Q: What does DFT (LDA) give for the (100) surface plane of zirconium nickel germanide (ZrNiGe$_{2}$) (Pmn2$_{1}$) (film thickness 3.9 Å)?
A: The specific surface energy is 1.50 J m-2.

Task: estimate the revPBE result for the (111) surface plane of Al$_{3}$Ag intermetallic (Pm$\bar{3}$m) (film thickness 9.3 Å) (remark: doubtful: it includes the strain energy of another functional's geometry).
Answer: specific surface energy 0.43 J m-2

Q: What does DFT (PBE) give for the (100) surface of CaCo2As2 (I4/mmm) (4.0 Å film)?
A: The specific surface energy is 0.95 J m-2.

Task: estimate the DFT (PBE) result for C$_{2}$GeSi$_{2}$Sn(11$\bar{2}$0) (P3m1) (film thickness 5.3 Å).
Answer: specific surface energy 0.91 J m-2

Q: What does PBE+D3(BJ) give for the (010) surface plane of CdP$_{2}$ (cadmium diphosphide) (Pna2$_{1}$) (film thickness 5.5 Å) (remark: doubtful: it includes the strain energy of another functional's geometry)?
A: The specific surface energy is 0.86 J m-2.

Task: estimate the PET-MAD-S 1.6 (machine-learned potential) result for the (010) surface plane of titanium niobium silicide (TiNbSi$_{4}$) (Amm2) (film thickness 5.3 Å).
Answer: specific surface energy 2.24 J m-2

Task: estimate the PET-OMat-S (machine-learned potential) result for CHf$_{2}$N(11$\bar{2}$0) (R$\bar{3}$m) (film thickness 8.0 Å).
Answer: specific surface energy 2.93 J m-2

Task: estimate the MACE-MPA-0 (machine-learned potential) result for Ge$_{2}$MoSi$_{2}$Ti(100) (C2) (film thickness 4.2 Å).
Answer: specific surface energy 1.31 J m-2

Q: What does rVV10 give for GeN$_{4}$Si$_{2}$(010) (P2$_{1}$/m) (film thickness 7.5 Å) (remark: doubtful: it includes the strain energy of another functional's geometry)?
A: The specific surface energy is 2.59 J m-2.

Task: estimate the DFT (r2SCAN) result for the (110) surface of TaW (Pm-3m) (11.5 Å film) (remark: doubtful: it includes the strain energy of another functional's geometry).
Answer: specific surface energy 3.06 J m-2

Q: What does DFT (PBE) give for the (110) surface of YInN2 (P4/mmm) (9.5 Å film) (remark: doubtful: it includes the strain energy of another functional's geometry)?
A: The specific surface energy is 0.75 J m-2.

Q: What does PET-OMat-S+D3(BJ) (machine-learned potential) give for BCT-zinc(II) oxide(100) (film thickness 5.6 Å)?
A: The specific surface energy is 0.78 J m-2.

Q: What does PET-OMAD-S (machine-learned potential) give for FeB-type hafnium monosilicide(010) (Pnma) (film thickness 5.6 Å)?
A: The specific surface energy is 1.98 J m-2.

Q: What does LAK give for β-mercuric sulfide(110) (film thickness 10.4 Å) (remark: doubtful: it includes the strain energy of another functional's geometry)?
A: The specific surface energy is 0.28 J m-2.

Task: estimate the DFT (PBEsol) result for BaIPSr(11$\bar{2}$0) (R3m) (film thickness 4.6 Å).
Answer: specific surface energy 0.51 J m-2

Task: estimate the DFT (PBE) result for the (11-20) surface of GaAlNAs (R3m) (3.5 Å film).
Answer: specific surface energy 0.11 J m-2